Calculated properties

HSE06 predicts that Rb substituting for Ba in Ba2LaRuO6 (R-3) (1 in 6) (remark: not the ground state) has a computed largest gap near EF of 0.773 eV, a computed energy separation between the highest filled and lowest empty states of 0.318 eV, a total magnetic moment per cell of 8 μB and a largest local spin magnetic moment μ_spin of 2.186 μB.